Computed values

crystal & symmetry & case & method & CBM depth below vacuum [eV] \\
\hline
GaAlO3 & R3c & (11-20) surface, 7.3 Å film & PBEsol & 4.8 \\
IrBr3 & C2/m & sheet, 2 layers & PBE+D3(BJ) & 4.0 \\